DFT results

| formula | space group | functional | bulk modulus K [GPa] |
|---|---|---|---|
| Ge10 Pb3 S3 Te10 | R3 | r²SCAN+rVV10 | 33 |